{"compound": "Fe2CrCSn", "space_group": "P4/mmm, tetragonal", "system": "+1% isotropic strain within the (001) plane", "method": "rVV10", "energy relative to the unstrained cell [meV/atom]": 2.623, "mean in-plane stress, positive in tension [GPa]": 3.687}
{"compound": "SrMg5P4", "space_group": "P-3m1, trigonal", "system": "strained +1.5% in shear between [11-20] and [0001]", "method": "PET-OMat-S (machine-learned potential)", "energy relative to the unstrained cell [meV/atom]": 0.505, "shear stress [GPa]": 0.504}
{"compound": "NBT", "space_group": "R3, rhombohedral", "system": "+1.2% isotropic strain within the (0001) plane", "method": "r2SCAN meta-GGA", "energy relative to the unstrained cell [meV/atom]": 3.200, "mean in-plane stress, positive in tension [GPa]": 3.873}
{"compound": "Ti3Se5", "space_group": "C2/c", "system": "+3.6% uniaxial strain along [010]", "method": "PET-OMat-S (machine-learned potential)", "energy relative to the unstrained cell [meV/atom]": 8.009, "uniaxial stress, positive in tension [GPa]": 3.423}